DFT results

We ran PBE on K2NaAuTe2 (space group Ibam) and found that its bulk modulus B is 14 GPa.
When Mo2B4C (space group P6_3/mmc) is calculated with r2SCAN, the bulk modulus B is 314 GPa.
We ran PBE on Y2Cu6Be9Al2 (space group R-3m) and found that its bulk modulus B is 111 GPa.
We ran r2SCAN on NiCu2 (space group Immm) and found that its bulk modulus B is 186 GPa.
We ran r2SCAN on RhPdCd2H2 (space group P4/mmm) and found that its bulk modulus B is 118 GPa.
We ran r2SCAN on HfZrBe2B2 (space group Pmmm) and found that its bulk modulus B is 174 GPa.
We ran r²SCAN+U on NiAl3O6 (space group P1) and found that its bulk modulus B is 240 GPa.
We ran r²SCAN+U on wolframite-type manganese molybdate and found that its bulk modulus B is 130 GPa.
We ran r²SCAN+rVV10 on K2Te5 (space group C2/m) and found that its bulk modulus B is 20 GPa.
When ScIr2B2 (space group Fddd) is calculated with r2SCAN, the bulk modulus B is 211 GPa.
When Ti4VS5 (space group P-6m2) (spin-unpolarized) is calculated with r2SCAN, the bulk modulus B is 153 GPa.
We ran r2SCAN on YHgTl (space group P-3m1) and found that its bulk modulus B is 65 GPa.